CrB-type YGe (Cmcm) by rev-vdW-DF2 → density of states within about 0.4 eV of the Fermi level 0.523 states/eV per atom
Mg2Au2Ga (C2/m) by rev-vdW-DF2 → density of states within about 0.4 eV of the Fermi level 0.285 states/eV per atom
RuIrGa2 (P4/mmm) by r2SCAN meta-GGA → density of states within about 0.4 eV of the Fermi level 0.396 states/eV per atom, shear modulus (Hill average) 111.5 GPa, Young's modulus (Hill average) 289.8 GPa, highest zone-centre vibration of the computed cell 264.6 cm⁻¹, energy of mixing from IrGa and RuGa in the Pm-3m structure -65.47 meV/atom, Poisson's ratio (Hill average) 0.299
Ta₂ZrSiC₂ (P6₃mc), using the ZrTa₂AlC₂ cell parameters by HSE06 hybrid DFT → density of states within about 0.4 eV of the Fermi level 0.309 states/eV per atom
Zr₂P (P4/nmm) by r2SCAN meta-GGA → density of states within about 0.4 eV of the Fermi level 0.545 states/eV per atom, highest zone-centre vibration of the computed cell 328.3 cm⁻¹
Ba4InGa5Si2 (Imm2) by HSE12s → density of states within about 0.4 eV of the Fermi level 0.435 states/eV per atom
Pt₅PdGe₃ (Amm2) by HSE06 hybrid DFT → density of states within about 0.4 eV of the Fermi level 0.170 states/eV per atom
In₃AlHg₂Y₆ (I4mm) by DFT (PBEsol) → density of states within about 0.4 eV of the Fermi level 0.677 states/eV per atom, shear modulus (Hill average) 29.09 GPa, Young's modulus (Hill average) 76.45 GPa, elastic constant C11 123.5 GPa, elastic constant C12 19.50 GPa, elastic constant C13 62.17 GPa